DFT results

BrCs3I (space group P21/m, monoclinic)
functional: r2SCAN+rVV10
avg. Bader charge (Cs): 0.65 e
avg. Bader charge (I): -0.84 e
avg. Bader charge (Br): -0.88 e

GaIr2Mg2 (space group Immm, orthorhombic)
functional: r2SCAN meta-GGA
avg. Bader charge (Mg): 1.61 e
avg. Bader charge (Ir): -1.81 e
avg. Bader charge (Ga): 0.39 e

Ba2Cu2PuS5 (space group C2/m, monoclinic)
functional: r2SCAN meta-GGA
avg. Bader charge (Ba): 1.49 e
avg. Bader charge (Cu): 0.48 e
avg. Bader charge (Pu): 1.88 e
avg. Bader charge (S): -1.16 e

Zr3RuN (space group Cmcm)
functional: r2SCAN meta-GGA
avg. Bader charge (Zr): 1.42 e
avg. Bader charge (Ru): -2.33 e
avg. Bader charge (N): -1.92 e

MgIn3 (space group Pm-3m)
functional: r2SCAN meta-GGA
avg. Bader charge (Mg): 1.44 e
avg. Bader charge (In): -0.48 e

AgCCrY2 (space group P4/mmm, tetragonal)
functional: r2SCAN meta-GGA
avg. Bader charge (Y): 1.69 e
avg. Bader charge (Cr): 0.34 e
avg. Bader charge (Ag): -1.63 e
avg. Bader charge (C): -2.09 e

Ni2Co3Te3O16 (space group Cm)
functional: r2SCAN+U
avg. Bader charge (Ni): 1.39 e
avg. Bader charge (Co): 1.57 e
avg. Bader charge (Te): 3.32 e
avg. Bader charge (O): -1.09 e

F8GeNi2 (space group C2/m, monoclinic)
functional: r2SCAN+U
avg. Bader charge (Ni): 1.53 e
avg. Bader charge (Ge): 2.83 e
avg. Bader charge (F): -0.74 e

Al3Co14Pr2 (space group R-3m, rhombohedral)
functional: r2SCAN meta-GGA
avg. Bader charge (Pr): 1.48 e
avg. Bader charge (Co): -0.60 e
avg. Bader charge (Al): 1.82 e

LaAgZnAl2 (space group I-4m2)
functional: r2SCAN meta-GGA
avg. Bader charge (La): 1.46 e
avg. Bader charge (Ag): -1.43 e
avg. Bader charge (Zn): -0.83 e
avg. Bader charge (Al): 0.40 e

Al3Au4GaSr2 (space group P-4m2, tetragonal)
functional: r2SCAN meta-GGA
avg. Bader charge (Sr): 1.42 e
avg. Bader charge (Au): -1.94 e
avg. Bader charge (Ga): 0.28 e
avg. Bader charge (Al): 1.55 e

LaPd5 (space group P6/mmm, hexagonal)
functional: r2SCAN meta-GGA
avg. Bader charge (La): 1.71 e
avg. Bader charge (Pd): -0.34 e

InLa3Mg3Pd2 (space group P-62m, hexagonal)
functional: r2SCAN meta-GGA
avg. Bader charge (La): 1.26 e
avg. Bader charge (Mg): 1.24 e
avg. Bader charge (Pd): -2.30 e
avg. Bader charge (In): -2.91 e

F3K2 (space group Imma, orthorhombic)
functional: r2SCAN meta-GGA
avg. Bader charge (K): 0.89 e
avg. Bader charge (F): -0.59 e

Ca3MgN2 (space group C2/m, monoclinic)
functional: r2SCAN+rVV10
avg. Bader charge (Ca): 1.10 e
avg. Bader charge (Mg): 1.13 e
avg. Bader charge (N): -2.22 e

Sr5Zn (space group P4/mmm, tetragonal)
functional: r2SCAN meta-GGA
avg. Bader charge (Sr): 0.36 e
avg. Bader charge (Zn): -1.80 e

BaFMgSb (space group P4/nmm, tetragonal)
functional: r2SCAN+rVV10
avg. Bader charge (Ba): 1.56 e
avg. Bader charge (Mg): 1.55 e
avg. Bader charge (Sb): -2.24 e
avg. Bader charge (F): -0.87 e

Hf2Mn3Al (space group R-3m)
functional: r2SCAN meta-GGA
avg. Bader charge (Hf): 1.08 e
avg. Bader charge (Mn): -0.78 e
avg. Bader charge (Al): 0.16 e

Ir6RhTi5 (space group Immm, orthorhombic)
functional: r2SCAN meta-GGA
avg. Bader charge (Ti): 1.58 e
avg. Bader charge (Rh): -0.36 e
avg. Bader charge (Ir): -1.26 e

HN2Ra2 (space group C2/c, monoclinic)
functional: r2SCAN meta-GGA
avg. Bader charge (Ra): 1.33 e
avg. Bader charge (N): -0.95 e
avg. Bader charge (H): -0.77 e

BaSrLuBiO6 (space group Pc)
functional: r2SCAN meta-GGA
avg. Bader charge (Ba): 1.57 e
avg. Bader charge (Sr): 1.63 e
avg. Bader charge (Lu): 2.19 e
avg. Bader charge (Bi): 2.59 e
avg. Bader charge (O): -1.33 e

FeGeNi3 (space group C2/c, monoclinic)
functional: r2SCAN meta-GGA
avg. Bader charge (Fe): 0.50 e
avg. Bader charge (Ni): -0.17 e
avg. Bader charge (Ge): 0.00 e

Fe3(HPO4)4·4H2O (space group P21/c)
functional: r2SCAN+U
avg. Bader charge (Fe): 1.91 e
avg. Bader charge (H): 0.65 e
avg. Bader charge (P): 3.89 e
avg. Bader charge (O): -1.45 e

CoNi9Pt2 (space group P4/mmm, tetragonal)
functional: r2SCAN meta-GGA
avg. Bader charge (Co): 0.24 e
avg. Bader charge (Ni): 0.13 e
avg. Bader charge (Pt): -0.69 e